hexagonal Mg₃(BO₃)F₃ (P6₃/m) was studied in r²SCAN, where its single-axis rms displacement u_rms (Mg, 298 K) equals 0.072 Å, its single-axis rms displacement u_rms (B, 298 K) equals 0.065 Å, its single-axis rms displacement u_rms (O, 298 K) equals 0.073 Å and its single-axis rms displacement u_rms (F, 298 K) equals 0.085 Å.